| compound | space group | case | theory | result |
|---|---|---|---|---|
| hexagonal ZnPtSr(112̄0) | P6̄m2, hexagonal | 8.6 Å thin film | GGA-PBEsol | WF 3.25 eV |
| rhombohedral Rh₄Ir(101̄1) | R3̄m, rhombohedral | 4.6 Å thin film | r²SCAN | surface energy σ 2.65 J/m2 |